Computed values

inward diffusion of Cl at the Ni/Si-terminated NiSi(111) surface, axes b < a < c, 1.3 Cl atoms/nm², from its most stable site on the surface to that 2.15 to 4.3 Å deep by rev-vdW-DF2 (remark: not checked against measurements; a whole plane shifted sideways, so it may depend on the slab's size; rough, as the saddle is mainly a motion of other atoms; the saddle leads to a state with a displaced host atom) → rate prefactor (300 °C) 9e+11 s⁻¹
near-surface C diffusion into the Al-terminated Al<sub>3</sub>Ta(110) slab, 1.4 C atoms/nm², from the lowest-energy site within 2.15 Å below the surface to the lowest-energy site at a depth of 2.15–4.3 Å by rev-vdW-DF2 (remark: not checked against measurements; a whole plane shifted sideways, so it may depend on the slab's size) → rate prefactor (300 °C) 9.4e+12 s⁻¹